reaction Ru(EtCp)(dmpd)(g) + 29/3 O3(g) → Ru(s) + 14 CO2(g) + 9 H2(g) + H2O(g), dmpd: 2,4-dimethylpentadienyl | optB88-vdW//rev-vdW-DF2 (remark: this method missed its lab check, putting depositions too far uphill) | ZPE-uncorrected reaction energy (electronic energies only) -70.23 eV | free energy of reaction, ΔGr, at 200 °C and a partial pressure of 1 bar for each gas -79.53 eV | free energy of reaction, ΔGr, at 300 °C and a partial pressure of 1 bar for each gas -81.21 eV | free energy of reaction, ΔGr, at 400 °C and a partial pressure of 1 bar for each gas -82.91 eV